MgZn5Te6 [Pmm2, No. 25]
functional: GGA-PBEsol
hole mass (harmonic mean over directions): 0.212 m_e
shear modulus (Hill average): 21.02 GPa
Young's modulus (Hill average): 54.96 GPa
Poisson's ratio (Hill average): 0.307
longitudinal speed of sound in a polycrystal: 3.749 km/s